Simulation summary

solid C8H18Ge2 (SMILES [CH3][Ge]([CH3])([CH3])[C]#[C][Ge]([CH3])([CH3])[CH3]), molecular solid, P21/c, 2 f.u. per primitive cell, assumed isostructural with the silicon analogue | PBE0-D4//rev-vdW-DF2 (remark: the same calculation in rev-vdW-DF2 missed its lab check on differences between like compounds; melting and decomposition are ignored; a very soft mode may overstate the entropy and pressure) | log10 of the vapor pressure in Pa (-50 °C): -1.3
solid Zn(hfac)2, molecular crystal, space group C2/c, 4 formula units per primitive cell, an ordered model of a disordered crystal | PBE0-D4//rev-vdW-DF2 (remark: the same calculation in rev-vdW-DF2 missed its lab check on differences between like compounds; melting and decomposition are ignored; this method overstates metal-organics' vapor pressures, on average over tenfold) | log10 of the vapor pressure in Pa (25 °C): 1.8
HgI$_{2}$ (solid), sheet structure in P42/nmc, primitive cell of 2 formula units | PBE0-D4//rev-vdW-DF2 (remark: the same calculation in rev-vdW-DF2 missed its lab check on differences between like compounds; melting and decomposition are ignored; the volume may be wrong, to judge by measurements) | log10 of the vapor pressure in Pa (25 °C): -4.1 | log10 of the vapor pressure in Pa (100 °C): -0.7 | log10 of the vapor pressure in Pa (150 °C): 0.9 | log10 of the vapor pressure in Pa (200 °C): 2.2 | sublimation temperature at a vapor pressure of 1 Torr: 471 K
solid Ta2(OiPr)8(OMe)2, molecular solid, P-1, 1 f.u. per primitive cell | r²SCAN-D4//rev-vdW-DF2 (remark: the same calculation in rev-vdW-DF2 missed its lab check on differences between like compounds; melting and decomposition are ignored; this method overstates metal-organics' vapor pressures, on average over tenfold; a very soft mode may overstate the entropy and pressure) | log10 of the vapor pressure in Pa (100 °C): 1.8
solid Y(thd)3(bipy), molecular solid, P-1, 2 f.u. per primitive cell, assumed isostructural with the dysprosium analogue | r²SCAN+rVV10//rev-vdW-DF2 (remark: the same calculation in rev-vdW-DF2 missed its lab check on differences between like compounds; melting and decomposition are ignored) | log10 of the vapor pressure in Pa (25 °C): -14.0 | log10 of the vapor pressure in Pa (175 °C): -1.7 | log10 of the vapor pressure in Pa (225 °C): 0.7 | log10 of the vapor pressure in Pa (275 °C): 2.7 | sublimation temperature at a vapor pressure of 1 Torr: 532 K
solid In(tBu)3, molecular crystal, space group P21/c, 4 formula units per primitive cell | PBE0-D4//rev-vdW-DF2 (remark: the same calculation in rev-vdW-DF2 missed its lab check on differences between like compounds; melting and decomposition are ignored; this method overstates metal-organics' vapor pressures, on average over tenfold; a very soft mode may overstate the entropy and pressure) | log10 of the vapor pressure in Pa (0 °C): 2.7 | log10 of the vapor pressure in Pa (25 °C): 3.9 | log10 of the vapor pressure in Pa (50 °C): 4.9 | log10 of the vapor pressure in Pa (100 °C): 6.5 | sublimation temperature at a vapor pressure of 1 Torr: 264 K
solid Os2(C5Me5)2H4, molecular crystal, space group P2/c, Z = 2 in the primitive cell | rev-vdW-DF2 (remark: this method missed its lab check on differences between like compounds; melting and decomposition are ignored; this method overstates metal-organics' vapor pressures, on average over tenfold; a very soft mode may overstate the entropy and pressure; this functional's sublimation energies depend on the pseudopotentials) | log10 of the vapor pressure in Pa (25 °C): -6.0 | log10 of the vapor pressure in Pa (125 °C): 0.0 | log10 of the vapor pressure in Pa (175 °C): 2.0 | log10 of the vapor pressure in Pa (225 °C): 3.6 | sublimation temperature at a vapor pressure of 1 Torr: 451 K
Ga$_{2}$(NiPr$_{2}$)$_{2}$H$_{4}$ (solid), molecular solid, C2/c, 2 f.u. per primitive cell, assumed isostructural with the aluminum analogue | rev-vdW-DF2 (remark: this method missed its lab check on differences between like compounds; melting and decomposition are ignored; this method overstates metal-organics' vapor pressures, on average over tenfold; a very soft mode may overstate the entropy and pressure; this functional's sublimation energies depend on the pseudopotentials) | log10 of the vapor pressure in Pa (100 °C): 0.4
solid BiF5, chain structure, space group I4/m, 1 formula unit per primitive cell | rev-vdW-DF2 (remark: this method missed its lab check on differences between like compounds; melting and decomposition are ignored; the crystal's bond lengths may be wrong, to judge by measurements; this functional's sublimation energies depend on the pseudopotentials) | log10 of the vapor pressure in Pa (0 °C): 0.0 | log10 of the vapor pressure in Pa (25 °C): 1.3 | log10 of the vapor pressure in Pa (50 °C): 2.4 | log10 of the vapor pressure in Pa (100 °C): 4.2 | sublimation temperature at a vapor pressure of 1 Torr: 316 K
solid Cr(C7H5N)2 (C7H5N has SMILES N#Cc1ccccc1), molecular crystal, space group P21/c, Z = 4 in the primitive cell | r²SCAN-D4//rev-vdW-DF2 (remark: the same calculation in rev-vdW-DF2 missed its lab check on differences between like compounds; melting and decomposition are ignored; this method overstates metal-organics' vapor pressures, on average over tenfold) | log10 of the vapor pressure in Pa (25 °C): -3.8 | log10 of the vapor pressure in Pa (125 °C): 1.2 | log10 of the vapor pressure in Pa (175 °C): 2.9 | log10 of the vapor pressure in Pa (225 °C): 4.2 | sublimation temperature at a vapor pressure of 1 Torr: 423 K
solid Mn(C5H5)(C3H2F2)(CO)2 (C3H2F2 has SMILES C=C=C(F)F), molecular crystal, space group P-1, Z = 2 in the primitive cell | r²SCAN+rVV10//rev-vdW-DF2 (remark: the same calculation in rev-vdW-DF2 missed its lab check on differences between like compounds; melting and decomposition are ignored) | log10 of the vapor pressure in Pa (0 °C): -2.6 | log10 of the vapor pressure in Pa (25 °C): -1.0 | log10 of the vapor pressure in Pa (50 °C): 0.3 | log10 of the vapor pressure in Pa (100 °C): 2.4 | sublimation temperature at a vapor pressure of 1 Torr: 367 K
solid Fe(C7H6N)(C5H5) (C7H6N has SMILES N#CC[c-]1cccc1), molecular crystal, space group P21/c, 4 formula units per primitive cell | rev-vdW-DF2 (remark: this method missed its lab check on differences between like compounds; melting and decomposition are ignored; this method overstates metal-organics' vapor pressures, on average over tenfold; this functional's sublimation energies depend on the pseudopotentials) | log10 of the vapor pressure in Pa (25 °C): -1.7 | log10 of the vapor pressure in Pa (50 °C): -0.3 | log10 of the vapor pressure in Pa (100 °C): 1.8 | log10 of the vapor pressure in Pa (150 °C): 3.5 | sublimation temperature at a vapor pressure of 1 Torr: 381 K
solid Ti(C18H15As)2Cl4 (C18H15As has SMILES c1ccc([As](c2ccccc2)c2ccccc2)cc1), molecular crystal, space group P-1, 1 formula unit per primitive cell, an ordered model of a disordered crystal | r²SCAN+rVV10//rev-vdW-DF2 (remark: the same calculation in rev-vdW-DF2 missed its lab check on differences between like compounds; melting and decomposition are ignored; a very soft mode may overstate the entropy and pressure) | log10 of the vapor pressure in Pa (25 °C): -20.8 | log10 of the vapor pressure in Pa (300 °C): 0.3 | log10 of the vapor pressure in Pa (350 °C): 2.1 | log10 of the vapor pressure in Pa (400 °C): 3.6 | sublimation temperature at a vapor pressure of 1 Torr: 625 K
solid BNH3F3, molecular crystal, space group Pbca, 8 formula units per primitive cell | r²SCAN+rVV10//rev-vdW-DF2 (remark: the same calculation in rev-vdW-DF2 missed its lab check on differences between like compounds; melting and decomposition are ignored; the molecule's bonding changes as it leaves the crystal) | log10 of the vapor pressure in Pa (25 °C): -7.7 | log10 of the vapor pressure in Pa (175 °C): -0.3 | log10 of the vapor pressure in Pa (225 °C): 1.1 | log10 of the vapor pressure in Pa (275 °C): 2.3 | sublimation temperature at a vapor pressure of 1 Torr: 540 K
solid C8H18S2Te (SMILES CC(C)(C)S[Te]SC(C)(C)C), molecular crystal, space group C2/c, Z = 2 in the primitive cell | PBE0-D4//rev-vdW-DF2 (remark: the same calculation in rev-vdW-DF2 missed its lab check on differences between like compounds; melting and decomposition are ignored) | log10 of the vapor pressure in Pa (25 °C): 0.6 | log10 of the vapor pressure in Pa (50 °C): 1.9 | log10 of the vapor pressure in Pa (100 °C): 3.8 | log10 of the vapor pressure in Pa (150 °C): 5.3 | sublimation temperature at a vapor pressure of 1 Torr: 329 K
solid Pt(C8H8F6NO2)2 (C8H8F6NO2 has SMILES COCCN=C(C=C([O-])C(F)(F)F)C(F)(F)F), molecular crystal (hypothetical), prototype: Pd analogue, space group: P-1, f.u. per primitive cell: 2, disorder: approximated by an ordered model | PBE0-D4//rev-vdW-DF2 (remark: the same calculation in rev-vdW-DF2 missed its lab check on differences between like compounds; melting and decomposition are ignored; this method overstates metal-organics' vapor pressures, on average over tenfold) | log10 of the vapor pressure in Pa (25 °C): -0.3 | log10 of the vapor pressure in Pa (75 °C): 2.6 | log10 of the vapor pressure in Pa (125 °C): 4.7 | log10 of the vapor pressure in Pa (175 °C): 6.3 | sublimation temperature at a vapor pressure of 1 Torr: 339 K
solid Os(C8H10O)(acac)2 (C8H10O has SMILES C1=CC2CC=CC(C1)O2), molecular crystal, space group P-1, 2 formula units per primitive cell, hypothetical packing copied from the Ru analogue | r²SCAN-D4//rev-vdW-DF2 (remark: the same calculation in rev-vdW-DF2 missed its lab check on differences between like compounds; melting and decomposition are ignored; this method overstates metal-organics' vapor pressures, on average over tenfold) | log10 of the vapor pressure in Pa (25 °C): -4.1 | log10 of the vapor pressure in Pa (125 °C): 1.5 | log10 of the vapor pressure in Pa (175 °C): 3.4 | log10 of the vapor pressure in Pa (225 °C): 4.8 | sublimation temperature at a vapor pressure of 1 Torr: 413 K